According to HSE06, B2AsP [Cm] (remark: doubtful: it includes the strain energy of another functional's geometry) has a BP–BAs mixing energy (P63mc endmembers as reference) of 16.25 meV/atom.